DFT results

With DFT (r2SCAN), we obtain for an O vacancy with added 2 H near the interface of HfO2 on Ge(001) (0.4 Å into the amorphous HfO2 from interface 1, the upper (001) face of Ge against HfO2) (remark: one site in one model; one charge is only metastable; the passivant doesn't stay bonded at the defect; includes a wider rearrangement of the stack; the same calculation in HSE06 missed its lab check) a transition level above valence band of Ge (+2/+1) of 0.65 eV.

With TASK, we obtain for oxygen vacancy near the GeO2/Ge(001) interface (2.7 Å into the amorphous GeO2 from interface 1, at a site bonded to 2 Ge) (remark: one site in one model; a metastable level in HSE06; includes a wider rearrangement of the stack; the carrier is trapped on other atoms nearby; its rebonding leaves an atom further out short of a bond; not converged with the cell's size; a charge may be bound only by the small cell; the same calculation in HSE06 missed its lab check) a transition level above valence band of Ge (-1/-2) of 0.20 eV.

Calculations on a regular Ge-Si bond near the interface of SiO2 on Ge(001) (0.2 Å into the amorphous SiO2 from interface 2, at a site bonded to 2 Ge + 1 O + 1 Si) with hybrid DFT (HSE06) (remark: one site in one model; one charge is only metastable; includes a wider rearrangement of the stack; the defect moves or rebonds away from this site; a lower state of another sort isn't counted; not converged with the cell's size; this method missed its lab check) yield a transition level above valence band of Ge (+2/0) of -0.16 eV, a transition level below conduction band of Ge (+2/0) of 0.83 eV, a transition level above valence band of amorphous SiO2 (+2/0) of 3.60 eV and a transition level below conduction band of amorphous SiO2 (+2/0) of 3.88 eV.

With hybrid DFT (HSE06), we obtain for a Ge vacancy near the interface of pseudomorphic Ge on Si(001) (5.1 Å into the Ge from interface 1, at a site bonded to 4 Ge) (remark: one site in one model; this method missed its lab check) a transition level above valence band of Ge (0/-1) of 0.07 eV, a transition level below conduction band of Ge (0/-1) of 0.37 eV, a transition level above valence band of Si (0/-1) of 1.03 eV, a transition level below conduction band of Si (0/-1) of 0.09 eV, a transition level above valence band of Ge (-1/-2) of 0.28 eV and a transition level below conduction band of Ge (-1/-2) of 0.17 eV.

Calculations on a Ge vacancy near the interface of Al2O3 on Ge(001) (0.6 Å into the Ge from interface 1, the upper (001) face of Ge against Al2O3, at a site bonded to 2 Ge + 2 O) with hybrid DFT (HSE06) (remark: one site in one model; a metastable level; the defect moves or rebonds away from this site; its rebonding leaves an atom further out short of a bond; not converged with the cell's size; this method missed its lab check) yield a transition level above valence band of Ge (-3/-4) of 0.41 eV, a transition level below conduction band of Ge (-3/-4) of 0.26 eV, a transition level above valence band of amorphous Al2O3 (-3/-4) of 2.69 eV and a transition level below conduction band of amorphous Al2O3 (-3/-4) of 2.75 eV.